Calculated properties

According to GGA-PBEsol, a neutral Ag-on-S antisite (next to 1 Ag and 3 Cr) in Ag2Cr3TaS8 [R-3m] (28-atom cell) has a mean outward NN displacement Δr around the defect of 0.257 Å and a max. displacement of host atoms of 0.722 Å. At the GGA-PBEsol level, BaSeS [No. 9] shows a ΔHf of -1.4 eV atom⁻¹. At the HSE12s level, LaYGeSe (11-20) [No. 160] (t_film = 4.2 Å) shows a valence band maximum below the vacuum level of 3.7 eV. According to r²SCAN, Mg2NiAg intermetallic [No. 123] (remark: doubtful: the k-mesh, or the interpolation on it, may be too coarse) has a lattice parameter a of 3.046 Å and a c-axis lattice parameter of 6.858 Å. At the HSE level, the (101) surface of Sr6Sb3O2 [I4/mmm] (14.6 Å film) shows a work function φ of 3.2 eV. According to GGA-PBEsol, the (11-20) facet of LaAu4AgGa2 intermetallic [No. 166] (t_film = 11.1 Å) has a surface energy γ of 1.0 J m-2. At the MACE-MPA-0 (machine-learned potential) level, the (001) surface of NaMoF6 [Fm-3m] (4.2 Å film) shows a surface energy γ of 0.2 J m-2. According to PBEsol+DMFT, the (10-11) facet of Fe3Ge2 (iron germanide) [No. 166] (t_film = 4.2 Å) has a calculated VBM–CBM gap of 0.0 eV.